First-principles data

Calculations on SnB2O3F2 [P31m] with r2SCAN yield a heat of formation of -2.52 eV atom⁻¹.
Calculations on Ca23Hf4GeO32 [Cm] with r2SCAN0 yield a heat of formation of -3.27 eV atom⁻¹.
With r2SCAN, we obtain for SnAl₄O₇ [#31] a heat of formation of -2.88 eV atom⁻¹.
With r2SCAN, we obtain for Cs2CaF4 [I4/mmm] a heat of formation of -3.50 eV atom⁻¹.
With r2SCAN+rVV10, we obtain for Cu2GaTe3 [Cc] a heat of formation of -0.24 eV atom⁻¹.
Calculations on K2TcN3 [Cmcm] with r2SCAN yield a heat of formation of -0.32 eV atom⁻¹.
Calculations on La3Pt2Cu [Pnma] with r2SCAN+rVV10 yield a heat of formation of -0.85 eV atom⁻¹.
With r2SCAN, we obtain for GaAgTeSe [#24] a heat of formation of -0.43 eV atom⁻¹.